Simulation summary

Within r²SCAN+rVV10, adsorbed SiH<sub>3</sub> on a bare α-Al<sub>2</sub>O<sub>3</sub> (0001) surface (not dissociated, surface concentration 0.73E14 cm-2) (remark: not checked against measurements; at best metastable, as a reacted form is lower in r2SCAN+rVV10) is found to have an adsorption energy (negative if bound) of -1.02 eV.
Within RPA@PBEsol//r²SCAN+rVV10, atomic F adsorbed on bare cubic TaN(100), distorted (surface concentration 0.65E14 cm-2) (remark: not checked against measurements; distant slab atoms move, so it may depend on the cell's size; the thin slab distorts; the surface is metastable, as it has a lower form) is found to have an adsorption energy (negative if bound) of -5.22 eV.
SF<sub>6</sub> on an initially clean (111) surface of CoSi<sub>2</sub>, topmost layers Si-Co-Si (not dissociated, surface concentration 0.91E14 cm-2) was studied in rev-vdW-DF2 (remark: not checked against measurements; at best metastable, as a reacted form is lower in r2SCAN+rVV10), where its adsorption energy (negative if bound) equals -0.18 eV.
the HF molecule adsorbed on an amorphous Si<sub>2</sub>N<sub>2</sub>O surface bearing 1.7 NH<sub>2</sub>, 3.4 OH and 3.4 NH per square nanometer (not dissociated, surface concentration 0.85E14 cm-2) was studied in r²SCAN+rVV10 (remark: not checked against measurements; one small patch, and a learned potential made the glass; the surface is metastable, as it has a lower form), where its adsorption energy (negative if bound) equals -0.91 eV.
CF<sub>3</sub>COOH on non-crystalline Si<sub>3</sub>N<sub>4</sub> with surface densities of 4.3 NH<sub>2</sub> and 4.3 NH per nm² (not dissociated, surface concentration 0.86E14 cm-2) was studied in rev-vdW-DF2//r²SCAN+rVV10 (remark: not checked against measurements; one small patch, and a learned potential made the glass; the surface is metastable, as it has a lower form; at best metastable, as a reacted form is lower in r2SCAN+rVV10), where its adsorption energy (negative if bound) equals -0.96 eV.
HF adsorbed on fluorinated hexagonal La2O3(0001), with 15.0 F per nm² (coverage 0.83 per nm², intact) was studied in r²SCAN+rVV10 (remark: not checked against measurements; one of several forms of this termination; the surface is metastable, as it has a lower form), where its adsorption energy (negative if bound) equals -0.67 eV.
Within optB88-vdW//rev-vdW-DF2, Ni(acac)2 adsorbed on Al/Ni-terminated NiAl(110) precovered with 1.8 acac per nm² (1.64 nm² cell, acac: acetylacetonate) (remark: the same calculation in rev-vdW-DF2 missed its lab check on clean surfaces) is found to have an adsorption energy E<sub>ads</sub> (negative = bound) of -2.05 eV and a ΔΔE_ads vs. clean surface (positive = weaker binding) of -0.02 eV.
F<sub>2</sub> adsorption on chlorinated monoclinic HfO<sub>2</sub>(-111) bearing 2.3 μ1-Cl and 6.9 μ2-Cl per nm² (not dissociated, surface concentration 0.76E14 cm-2) was studied in r²SCAN+rVV10 (remark: not checked against measurements; at best metastable, as a reacted form is lower in r2SCAN+rVV10), where its adsorption energy (negative if bound) equals -0.27 eV.
ZnMe2 adsorbed on a free monolayer of MoS2 (coverage 0.72 per nm², intact) was studied in r²SCAN+rVV10 (remark: not checked against measurements), where its adsorption energy (negative if bound) equals -0.35 eV.
SiF<sub>4</sub> on H-terminated Si<sub>0.5</sub>Ge<sub>0.5</sub>(100)-(2×1), with one H per dimer atom (not dissociated, surface concentration 0.82E14 cm-2) was studied in rev-vdW-DF2//r²SCAN+rVV10 (remark: not checked against measurements; one random arrangement of the alloy), where its adsorption energy (negative if bound) equals -0.19 eV.
HI adsorbed on Al-terminated θ-CuAl2(001) precovered with 10.9 F per nm² (1.46 nm² cell) was studied in r²SCAN+rVV10//rev-vdW-DF2 (remark: the same calculation in rev-vdW-DF2 missed its lab check on clean surfaces; the surface itself rearranges; the layer rearranges into a lower form than its reference; the search may have missed a lower arrangement of the layer; may include a further rebuilding of the surface), where its adsorption energy E<sub>ads</sub> (negative = bound) equals -0.03 eV.
SiH(NMe2)3 adsorbed on dried amorphous SiO2, with strained, exposed Si and 1.4 free OH per nm² (coverage 0.69 per nm², intact) was studied in RPBE-D3//r²SCAN+rVV10 (remark: the same calculation in r2SCAN+rVV10 missed its lab check; one small patch, and a learned potential made the glass; the surface is metastable, as it has a lower form; at best metastable, as a reacted form is lower in r2SCAN+rVV10), where its adsorption energy (negative if bound) equals -1.50 eV.